{"compound": "HfNi4P2", "space_group": "P42/mnm", "method": "r²SCAN", "bulk modulus [GPa]": 216}
{"compound": "orthorhombic CuGeAsS", "space_group": "Pmn21", "method": "r²SCAN", "bulk modulus [GPa]": 76}
{"compound": "hexagonal Ti5Ga3", "space_group": "P63/mcm", "method": "r²SCAN", "bulk modulus [GPa]": 126}
{"compound": "orthorhombic Mg2CdO3", "space_group": "Immm", "method": "r²SCAN", "bulk modulus [GPa]": 157}
{"compound": "Sc24In7AlS48", "space_group": "R3", "method": "r²SCAN", "bulk modulus [GPa]": 87}
{"compound": "Sb2TeS2", "space_group": "R3m", "method": "r2SCAN+rVV10", "bulk modulus [GPa]": 37}
{"compound": "monoclinic Y6BiSe3", "space_group": "P21/m", "method": "r²SCAN", "bulk modulus [GPa]": 66}
{"compound": "lizardite (Mg3Si2O5(OH)4)", "space_group": "P31m", "method": "r2SCAN+rVV10", "bulk modulus [GPa]": 79}